Simulation summary

DFT (r2SCAN) gives NiAs-type BiPt a plasma frequency of 7.21 eV, an rms Fermi velocity ⟨v_F²⟩^(1/2) of 10.2 ×10⁵ m/s, a λ × ρ_0 of 9.92 ×10⁻¹⁶ Ω m², a min. plasma freq. of 6.56 eV, a maximum plasma frequency of 7.52 eV and an electrical resistivity times electron mean free path (ρ·λ) for transport along the best axis of 9.01 ×10⁻¹⁶ Ω m².

r2SCAN+rVV10 gives rhombohedral AlCuP2Se6 (R3) a G of 20.3 GPa, a Young modulus of 50.0 GPa, a Poisson's ratio ν of 0.23, a density of 4.52 g/cc, a hydrostatic bulk modulus of 24.0 GPa and a universal anisotropic index of 4.9.

DFT (r2SCAN) gives tetragonal InCrTi2 (P4/mmm) a magnitude of C_Q(Cr) of 17.8 MHz, a highest Cr NQR frequency of 8.92 MHz, a principal EFG component V_zz at the In site of -4.72 ×10²¹ V/m², a quadrupole asymmetry parameter for indium of 0.00, a magnitude of C_Q(In) of 88.1 MHz and a highest In NQR frequency of 14.7 MHz.

r2SCAN shifted to the HSE06 gap predicts that orthorhombic FeSeS (Pmn21) has a theoretical absorption onset relative to the band gap of 0.43 eV, a photon energy at which the direct absorption coefficient reaches 10 μm⁻¹ of 2.37 eV, a coefficient of direct absorption for 589 nm light of 0.00 per μm and a theoretical maximum power conversion efficiency of a 0.5 μm thick solar cell from direct absorption of 12.7 %.

r2SCAN+rVV10 gives orthorhombic HfPb2S4 (Pbam) a principal EFG component V_zz at the Pb site of 14.8 ×10²¹ V/m², a quadrupole asymmetry parameter for lead of 0.51, a principal EFG component V_zz at the Hf site of -9.88 ×10²¹ V/m², a quadrupole asymmetry parameter for hafnium of 0.69, a magnitude of C_Q(Hf) of 805 MHz and a highest Hf NQR frequency of 164 MHz.

r2SCAN+U predicts that orthorhombic CoNa3O4 (Fmm2) has an E_form of -1.31 eV/atom.

DFT (r2SCAN) gives monoclinic PuBiBa2O6 (C2/m) a theoretical E_g of 1.37 eV.

DFT (r2SCAN) gives orthorhombic Cr2B (Pnma) a minimum Cr–B interatomic distance of 2.10 Å.

r2SCAN+rVV10 gives triclinic TcCu2TlCl8 (P-1) a minimum Cu–Cl interatomic distance of 2.22 Å, a minimum Tc–Cl interatomic distance of 2.33 Å and a minimum Tl–Cl interatomic distance of 3.12 Å.

DFT (r2SCAN) gives monoclinic TiMn2Tl2S6 (C2/m) a n(Tl 6s) per atom summed over filled states of 1.8, a band center ε_6s − E_F of occupied Tl states of -5.13 eV, a n(Tl 6p) per atom summed over filled states of 1.0, a n(Mn 3d) per atom summed over filled states of 5.2, a band center ε_3d − E_F of occupied Mn states of -3.57 eV and a n(Ti 3d) per atom summed over filled states of 2.5.

DFT (r2SCAN) gives monoclinic CdCu2SiTe2S2 (C2) an elastic constant C46 of 1.2 GPa.

DFT (r2SCAN) predicts that tetragonal OsFr3O4 (I4/mmm) has an in-plane electron effective mass m*_ab of 11 m_0 and a m_e* along c of 15 m_0.

r2SCAN+rVV10 gives tetragonal EuCs2Br4 (I4/mmm) a magnetisation μ_0M of 0.27 T.

DFT (r2SCAN) gives Na2LiIrO4 (P2/m) a mean Bader effective charge Q_B of Na of 0.87 e, a mean Bader effective charge Q_B of Li of 0.90 e, a mean Bader effective charge Q_B of Ir of 1.93 e and a mean Bader effective charge Q_B of O of -1.14 e.

r2SCAN+rVV10 gives monoclinic Hg3Te2I2 (C2/c) a DOS effective mass m_d* of the conduction band of 0.51 m_0, an electron effective density of states (Nc) at 300 K of 9.2e+18 cm^-3, an energy difference between the first and second conduction bands of 0.01 eV, an effective mass of a hole (m*_h) of 2.5 m_0, a density-of-states mass m_d* for holes of 6.5 m_0 and a VB effective density of states at 300 K of 4.2e+20 cm^-3.

DFT (r2SCAN) gives rhombohedral Pt3La3Ca (R-3) a σ_abs/V for a small spherical nanoparticle in water at λ = 400–700 nm of 21 μm²/μm³ and a σ_abs/V for a small spherical nanoparticle in water at λ = 700–1350 nm of 8.0 μm²/μm³.

DFT (r2SCAN) gives tetragonal In5CrY (P4/mmm) an interband contribution to ε_2 at 3 eV of 13 and an interband contribution to ε_2 at 5 eV of 6.4.

DFT (r2SCAN) predicts that hexagonal GdSi2 (P6/mmm) has a logarithmic volume derivative of the magnetic moment of 0.03 and a hydrostatic bulk modulus of 88.8 GPa.

hybrid DFT (HSE06) predicts that K2VBr6 (C2/m) has a highest V on-site moment magnitude within atom-centered spheres of 1.04 μ_B.

r2SCAN shifted to the HSE06 gap predicts that tetragonal Al2S3 has a theoretical absorption onset relative to the band gap of 1.36 eV, a photon energy at which the direct absorption coefficient reaches 10 μm⁻¹ of 5.01 eV, a coefficient of direct absorption for 589 nm light of 0.00 per μm and a theoretical maximum power conversion efficiency of a 0.5 μm thick solar cell from direct absorption of 0.9 %.

r2SCAN+rVV10 predicts that trigonal PtAcI (P-3m1) has an average atomic basin volume of platinum from Bader analysis of 26.9 Å3, an average atomic basin volume of actinium from Bader analysis of 25.5 Å3 and an average atomic basin volume of iodine from Bader analysis of 51.6 Å3.

hybrid DFT (HSE06) gives monoclinic W3O13P2 (P21/m) a highest W on-site moment magnitude within atom-centered spheres of 0.60 μ_B.

DFT (r2SCAN) predicts that D022-ordered Ni3Cr has a ρλ along the worst axis of 11.4 ×10⁻¹⁶ Ω m² and a transport spin polarization of -1 %.

r2SCAN+rVV10 gives rhombohedral CuSbS3 (R-3) a mean atomic volume of 20.7 Å³/atom.

r2SCAN+rVV10 gives OsSe2Cl12 (Fdd2) a minimum Se–Cl interatomic distance of 2.18 Å and a minimum Os–Cl interatomic distance of 2.32 Å.

r2SCAN+rVV10 gives monoclinic Bi5Y6Te (C2/m) a plasma frequency of 2.94 eV, an rms Fermi velocity ⟨v_F²⟩^(1/2) of 7.05 ×10⁵ m/s, a λ × ρ_0 of 40.6 ×10⁻¹⁶ Ω m², a min. plasma freq. of 2.89 eV, a maximum plasma frequency of 3.01 eV and an electrical resistivity times electron mean free path (ρ·λ) for transport along the best axis of 38.4 ×10⁻¹⁶ Ω m².

DFT (r2SCAN) predicts that Ti5NbRh4 (P4/mmm) has an average atomic basin volume of titanium from Bader analysis of 10.1 Å3, an average atomic basin volume of niobium from Bader analysis of 20.4 Å3 and an average atomic basin volume of rhodium from Bader analysis of 20.3 Å3.

DFT (r2SCAN) predicts that RbFeIrAs2 (I-4m2) has a n(Rb 4p) per atom summed over filled states of 6.0, a band center ε_4p − E_F of occupied Rb states of -12.28 eV, a n(Fe 3d) per atom summed over filled states of 6.7, a band center ε_3d − E_F of occupied Fe states of -2.64 eV, a n(Ir 5d) per atom summed over filled states of 8.1 and a band center ε_5d − E_F of occupied Ir states of -3.38 eV.

DFT (r2SCAN) gives Ta5VRu4 (P4/mmm) a theoretical E_g of 0.00 eV.

DFT (r2SCAN) gives Ti8CrSb2 (Immm) a n(Ti 3d) per atom summed over filled states of 3.0, a band center ε_3d − E_F of occupied Ti states of -1.48 eV, a n(Cr 3d) per atom summed over filled states of 5.3, a band center ε_3d − E_F of occupied Cr states of -1.67 eV, a n(Sb 5s) per atom summed over filled states of 1.5 and a band center ε_5s − E_F of occupied Sb states of -10.80 eV.

DFT (r2SCAN) predicts that tetragonal Ga2ZnFeBa (P4/mmm) has a magnitude of C_Q(Ga) of 64.0 MHz and a highest Ga NQR frequency of 32.4 MHz.

r2SCAN shifted to the HSE06 gap predicts that orthorhombic CuPbCsF6 (Imma) has a zero-frequency electronic refractive index of 1.80, an electronic contribution to the dielectric constant of 3.24, a real part of the complex refractive index at 589 nm of 2.11, a long-wavelength refractive-index anisotropy of 0.073, a birefringence at 589 nm of 0.415 and a photon energy at which the direct absorption coefficient reaches 1 μm⁻¹ of 1.60 eV.